Sb2AsS2 (space group C2/m, no. 12), Ga_As center, x_Ga = 16.7%
functional: r2SCAN+rVV10
length of lattice vector a: 10.95 Å
lattice constant b: 3.981 Å
lattice constant c: 12.47 Å
average bond length at the dopant site (3 nearest neighbors): 2.560 Å
relative change in volume per atom: 0.884 %

La5Ir2O12 (space group C2/m, no. 12), Ru_Ir center, site fraction 1/4
functional: r2SCAN
length of lattice vector a: 12.87 Å
lattice constant b: 6.198 Å
lattice constant c: 7.678 Å
average bond length at the dopant site (6 nearest neighbors): 2.003 Å
relative change in volume per atom: -0.023 %

SrCaMnBiO6 (space group Cm, no. 8)
functional: PBEsol
magnetic moment per atom: 0.3 μB/atom

ZrPd3 (space group Pm-3m, no. 221)
functional: PBEsol
remark: doubtful: the average over energy may be far from the value at the Fermi level itself, and can even change the other way
electronic density of states near the Fermi level (within about 0.4 eV): 0.657 states/eV per atom